DFT results

According to HSE06 hybrid DFT, Sr<sub>Hf</sub> in ferroelectric orthorhombic HfO<sub>2</sub> (charge -1, spin 1/2, about C1 symmetry, nucleus: O with 1 O at 2.07 Å and 4 Hf at 2.18 to 2.32 Å, 2.07 Å from the atom with the most spin) (remark: this charge is never the stable one; the electron may be partly the host's own) has a ¹⁷O A-tensor eigenvalue of smallest magnitude of -16.8 MHz, a ¹⁷O principal hyperfine coupling constant (middle by magnitude) of -17.2 MHz, a largest-magnitude principal value of the ¹⁷O hyperfine tensor of -193 MHz and a core-polarization contribution to the ¹⁷O isotropic hyperfine coupling constant of 49.9 MHz.